Calculated properties

GaP, interstitial hafnium (Hf_i) diffusion, neutral, unpaired electrons: 2 / r2SCAN meta-GGA / 3D migration barrier 1.22 eV
Sr3FeRhO7 (space group I4mm) / r2SCAN meta-GGA / Fe–O nearest-neighbor distance 1.88 Å / Rh–O nearest-neighbor distance 1.94 Å / Sr–O nearest-neighbor distance 2.45 Å
Bi3O2S3 (space group I4/mmm), (116) surface, ending in Bi2S over Bi / r2SCAN+rVV10 / E_surf 0.6 J m-2
Ni(10-10) slab (space group P63/mmc), outermost layer Ni, subsurface 2 Ni / r2SCAN meta-GGA / μ_loc (topmost Ni atoms) 0.85 μB
chalcopyrite MgGeSb2, hole self-trapping / r2SCAN+rVV10 (remark: no self-trapped carrier was found) / self-trapping energy 0.00 eV
Ca2TiO4 (space group Pnma), aluminum at the titanium position / r2SCAN with HSE06 band edges (remark: further charges may be stable) / transition level ε(0/-) measured from the VBM 1.96 eV / transition level ε(0/-) measured down from the CBM 3.87 eV
cubic BN, pair made of beryllium at the boron position and beryllium at the boron position / HSE06 hybrid DFT / transition level ε(-/2-) measured from the VBM 1.36 eV / transition level ε(-/2-) measured down from the CBM 4.44 eV
NbWB3(0 1 0) slab (space group Cmcm), outermost layer W, subsurface B / r2SCAN meta-GGA / average surface stress (f_xx + f_yy)/2 (positive in tension) 3.4 N/m
BaTi4O9 (space group Pmmn), niobium at the titanium position, 4e Wyckoff site, (x, y, z) = (0.25, 0.54, 0.69) / HSE06 hybrid DFT / emission bandwidth at 300 K for hole capture by a center of charge 0 0.69 eV
Y2TeSe2 (space group Immm), tellurium monovacancy, growth conditions giving the lowest defect formation energy / r2SCAN+rVV10 with HSE06 band edges (remark: further charges may be stable) / formation energy E_f of the defect with charge +2 for a Fermi level at the top of the valence band -0.59 eV / formation energy E_f of the defect with charge +1 for a Fermi level at the top of the valence band 0.89 eV / formation energy E_f of the defect with charge 0 for a Fermi level at the top of the valence band 2.98 eV
X2-Lu2SiO5 (space group C2/c), hydrogen interstitial / r2SCAN with HSE06 band edges / transition level ε(+/-) measured from the VBM 4.02 eV / transition level ε(+/-) measured down from the CBM 2.23 eV
NiRhCuZn (space group F-43m), Cu and Ni on each other's sites, charge: 0 / r2SCAN meta-GGA / antisite pair formation energy (nearby sites) -0.22 eV
cubic PbTiO3(3 1 0) slab, outermost layer a half layer of O, subsurface PbTiO, from the bulk band edges / r2SCAN meta-GGA / ionization energy 5.4 eV; vs lab value: PbTiO3 (P4mm): ionisation energy = 6.9 eV (valence band maximum relative to vacuum)
SrAu2Al3(0 1 0) slab (space group C2/m), outermost layer SrAu2Al3, subsurface SrAu2Al3 / r2SCAN meta-GGA / E_surf 1.1 J m-2
monoclinic HfO2 (space group P21/c), pair made of scandium at the hafnium position and scandium at the hafnium position / PBE0 (remark: the host may rearrange around Sc_Hf–Sc_Hf(+1); the host may rearrange around Sc_Hf(+1)) / E_b (> 0 is attractive) for Sc_Hf (q = 0) + Sc_Hf (q = +1) -> (Sc_Hf–Sc_Hf) (q = +1) 1.41 eV
Ag2InGaTe4 (space group I-4), Ag vacancy, site 2a at 0 0 0, in the growth that favours it most / r2SCAN+rVV10 with HSE06 band edges / formation energy E_f of the defect with charge 0 for a Fermi level at the top of the valence band 0.49 eV / formation energy E_f of the defect with charge -1 for a Fermi level at the top of the valence band 0.54 eV
Heusler ScCu2Ga(1 0 0) slab, outermost layer a half layer of Cu, subsurface ScGa / r2SCAN meta-GGA / work function 4.2 eV
florenskyite (TiFeP), (0 0 1) slab, outermost layer Ti, subsurface P / r2SCAN meta-GGA / E_surf 2.3 J m-2
CdSnAsP (space group I212121), promethium at the cadmium position / r2SCAN+rVV10 with HSE06 band edges (remark: 4f levels left out) / transition level ε(+/0) measured from the VBM 0.74 eV / transition level ε(+/0) measured down from the CBM 0.01 eV
SrMg2S3 (space group P-3m1), lithium at the magnesium position / r2SCAN with HSE06 band edges (remark: further charges may be stable) / number of unpaired electrons in the 0 charge state 1 / number of unpaired electrons in the -1 charge state 0.00
takedaite (Ca3(BO3)2), (01-12) slab, outermost layer O, subsurface Ca, from the bulk band edges / HSE06 hybrid DFT / electron affinity -0.1 eV
La3Pt2Zn2Ge4 (space group Immm), neutral zinc monovacancy, Zn-rich conditions / r2SCAN meta-GGA / E_form 1.0 eV
Rb2Pt(CN)4(0 0 1) slab (space group Imma), outermost layer 2 N, subsurface a half layer of Rb and 2 C, from the bulk band edges / r2SCAN meta-GGA / electron affinity 3.7 eV
InGaZnO4 (space group P2/m), pair made of the hydrogen interstitial and nitrogen at the oxygen position, ordered alloy phase / HSE06 hybrid DFT / metastable transition level ε(+/0) measured from the VBM 0.62 eV / metastable transition level ε(+/0) measured down from the CBM 2.36 eV
KGaH4 (space group Pnma), zinc at the gallium position / DD-RSH-CAM (remark: further charges may be stable) / transition level ε(+/-) measured from the VBM 4.75 eV / transition level ε(+/-) measured down from the CBM 3.48 eV
ordered Mg0.125Cd0.875Te (space group F-43m), indium at the cadmium position, Wyck. 4b, frac. coords. 0.5 0.5 0.5 / r2SCAN+rVV10 with HSE06 band edges / transition level ε(+/0) measured from the VBM 1.74 eV / transition level ε(+/0) measured down from the CBM 0.02 eV
cubic Sc2O3 (space group Ia-3), manganese at the scandium position, Wyckoff position 24d at (0.29, 0, 0.25), chemical potential limit that minimizes the defect formation energy / r2SCAN with HSE06 band edges / defect formation enthalpy with the Fermi energy at midgap 0.39 eV
UPtGe(1 0 1) slab (space group Imm2), outermost layer U, subsurface U and 2 Pt / r2SCAN meta-GGA / work function 2.9 eV
CaYCu4Si4(0 0 1) slab (space group P4/mmm), outermost layer Ca, subsurface Si / r2SCAN meta-GGA / work function 2.6 eV
NbZn16 (space group Cmcm), neutral Nb vacancy, Nb-rich / r2SCAN meta-GGA / E_form 1.9 eV
InAsSe3 (space group C2/m), selenium interstitial / r2SCAN+rVV10 with HSE06 band edges (remark: further charges may be stable) / transition level ε(0/2-) measured from the VBM 0.74 eV / transition level ε(0/2-) measured down from the CBM 0.13 eV
Sc3Si(0 0 1) slab (space group P42/n), outermost layer Sc (out of ScSi), subsurface Si (out of ScSi) and 2 Sc / r2SCAN meta-GGA / Δz of surface Sc (positive away from the slab center) -0.26 Å